Calculated properties

Crystal & Space group & Case & Functional & Result \\
\hline
Cu$_2$Sb$_2$S$_5$ & C2/m & - & rVV10 & lowest optical phonon at the zone centre (negative if imaginary) 40.94 cm⁻¹ \\
Ba$_2$PdCuAl$_6$ & R$\bar{3}$m & neutral Al vacancy (V$_\text{Al}$), 40-atom cell & PBEsol & density of states within about 0.4 eV of the Fermi level 0.355 states/eV per atom \\